DFT results

[TPSS] VMn [Pm-3m], +3.6% shear strain between [001] and [110] (remark: doubtful): density of states within about 0.2 eV of the Fermi energy = 0.318 states/eV per atom
[DFT (PBE)] platinum gold nickel silicide (PtAu2NiSi4) [Pm]: density of states within about 0.2 eV of the Fermi energy = 0.290 states/eV per atom
[r2SCAN meta-GGA] tantalum cobalt silicide (TaCoSi2) [Pmmm]: density of states within about 0.2 eV of the Fermi energy = 0.632 states/eV per atom, average electron speed at the Fermi level = 3.403 10⁵ m/s
[revPBE] NbTaC2 [P4/mmm]: density of states within about 0.2 eV of the Fermi energy = 0.340 states/eV per atom, average electron speed at the Fermi level = 8.453 10⁵ m/s
[DFT (PBE)] intermetallic Cr6IrPd [P-6m2]: density of states within about 0.2 eV of the Fermi energy = 1.438 states/eV per atom
[r2SCAN meta-GGA] TiAl2 [Cmmm], +2.25% uniaxial strain along [001], other dimensions held: density of states within about 0.2 eV of the Fermi energy = 0.401 states/eV per atom
[DFT (PBEsol)] intermetallic RuNiCu2Al4 [Pmmm]: density of states within about 0.2 eV of the Fermi energy = 0.350 states/eV per atom
[optB88-vdW] Hg2PF [R3m], at 6 GPa: density of states within about 0.2 eV of the Fermi energy = 0.153 states/eV per atom